Computed values

## Cu2MnGeTe2S2 (Fmm2)
r²SCAN results
minimum Cu–S interatomic distance: 2.30 Å
minimum Ge–S interatomic distance: 2.31 Å
minimum Mn–S interatomic distance: 2.44 Å
minimum Ge–Te interatomic distance: 2.57 Å